{"compound": "Cs2As3", "space_group": "Fddd", "system": "(111) surface", "method": "r²SCAN", "surface energy [J/m²]": 0.17}
{"compound": "Ir3MgO6", "space_group": "#4", "method": "r²SCAN", "bulk modulus [GPa]": 239}